When the (10-10) face of Sc6MnAs2 (space group P-62m, #189) (18.7 Å film) is calculated with HISS (remark: doubtful: it includes the strain energy of another functional's geometry), the surface energy is 1.01 J/m².
When the (001) surface of Sc2SiSe (space group Cmcm) (5.6 Å film) is calculated with r2SCAN+SOC (remark: doubtful: it includes the strain energy of another functional's geometry), the surface energy is 1.29 J/m².
We ran DFT-LDA on the (311) face of CaF2-type platinum dialuminide (14.2 Å film) (remark: doubtful: it includes the strain energy of another functional's geometry) and found that its surface energy is 1.93 J/m².
We ran HSE on the (001) surface of IrSbTe (space group P213) (12.8 Å film) and found that its surface energy is 1.13 J/m².
When the (10-11) face of TiCo6Sn6 (space group P6/mmm, #191) (4.0 Å film) is calculated with r²SCAN (remark: doubtful), the surface energy is 0.95 J/m².
We ran rigid-ion Morse (force field) on the (100) surface of ZrTiO4 (space group P-421m) (4.7 Å film) and found that its surface energy is 2.11 J/m².
When the (100) face of Sr2PtZn (space group P2_1/m, #11) (11.5 Å film) is calculated with GGA-PBEsol, the surface energy is 0.57 J/m².
We ran r2SCAN+D3(BJ) on the (11-20) face of aluminium diboride (AlB2) (space group P6/mmm, #191) (6.0 Å film) (remark: doubtful: it includes the strain energy of another functional's geometry) and found that its surface energy is 2.54 J/m².